{"compound": "BaIn6Al2", "space_group": "P4/mmm", "method": "MS-B86bl", "density of states within about 0.4 eV of the Fermi level [states/eV per atom]": 0.514}
{"compound": "Hf4TiCN4", "space_group": "I4/m", "method": "PBEsol", "density of states within about 0.4 eV of the Fermi level [states/eV per atom]": 0.322}
{"compound": "NbTi5O12", "space_group": "C2/m", "method": "PBEsol", "density of states within about 0.4 eV of the Fermi level [states/eV per atom]": 0.434}
{"compound": "HfNb2Si2C5", "space_group": "Cm", "method": "r2SCAN", "density of states within about 0.4 eV of the Fermi level [states/eV per atom]": 0.319}
{"compound": "Ti2NbMn3", "space_group": "P4/mmm", "method": "revTPSS", "density of states within about 0.4 eV of the Fermi level [states/eV per atom]": 1.011}
{"compound": "Y6Rh2Al5InGe4", "space_group": "Amm2", "method": "PBEsol", "density of states within about 0.4 eV of the Fermi level [states/eV per atom]": 0.309, "energy of mixing from Y3RhAl3Ge2 and Y3RhIn3Ge2 in the P-62m structure [meV/atom]": 0.912}
{"compound": "HfZrN2", "space_group": "P-6m2", "system": "titanium dopant on a hafnium site (TiHf), 1/9 substitution", "method": "HSE06", "density of states within about 0.4 eV of the Fermi level [states/eV per atom]": 0.211}
{"compound": "L12 Ni3Fe", "method": "PBEsol", "density of states within about 0.4 eV of the Fermi level [states/eV per atom]": 0.863, "spin polarisation near the Fermi level [%]": -59.48, "largest spin moment on one atom [μB]": 2.872, "expt.": "ordered moment = 3.1 μB (single crystal, for Fe, 300 K, atomically ordered, neutron scattering)"}
{"compound": "HfTiNi4", "space_group": "F-43m", "system": "cobalt dopant on a nickel site (CoNi), 1/16 substitution", "method": "optB88-vdW", "density of states within about 0.4 eV of the Fermi level [states/eV per atom]": 1.139}
{"compound": "trinickel phosphide", "space_group": "P1", "method": "r2SCAN+rVV10", "density of states within about 0.4 eV of the Fermi level [states/eV per atom]": 0.603}
{"compound": "Ca4LaSe5", "space_group": "I4/mmm", "system": "neutral missing calcium atom (VCa) (site 2 of 2), calculated in a cell of 30 atoms", "method": "LDA", "density of states within about 0.4 eV of the Fermi level [states/eV per atom]": 0.085}
{"compound": "V3Sn", "space_group": "P4/mmm", "method": "HSE06", "density of states within about 0.4 eV of the Fermi level [states/eV per atom]": 0.665}